a-HfO$_2$ (6.7 OH/nm²), reaction [C6H5N]H* + ZnEt2 → [C6H5N]ZnEt* + C2H6 (ZnEt2 = diethylzinc) at a full inhibitor layer of aniline (bound by aniline + OH* → C6H6N* + H2O; 4.2 per nm²), surface cell area 1.19 nm² by r2SCAN+rVV10 (remark: one patch of a glass that a learned potential made) → length of the reacting H–C bond in the transition-state structure 1.39 Å, length of the reacting Zn–N bond in the transition-state structure 2.78 Å, length of the reacting N–H bond in the transition-state structure 1.44 Å, length of the reacting Zn–C bond in the transition-state structure 2.08 Å
amorphous Al2O3 with 7.2 OH per nm², reaction [C6H5N]H* + InCp → [C6H5N]In* + CpH (InCp = (cyclopentadienyl)indium) at a full inhibitor layer of aniline (bound by aniline + OH* → C6H6N* + H2O; 4.5 per nm²), less one molecule per cell,, 1.11 nm² cell by r2SCAN+rVV10 (remark: one patch of a glass that a learned potential made; the slab has a lower form) → length of the reacting H–C bond in the transition-state structure 1.32 Å, length of the reacting In–N bond in the transition-state structure 2.37 Å, length of the reacting N–H bond in the transition-state structure 1.52 Å, r$_{TS}$(In–C), shortest of 5 reacting contacts 2.70 Å, reacting In-C distance at the transition state, longest of 5 3.63 Å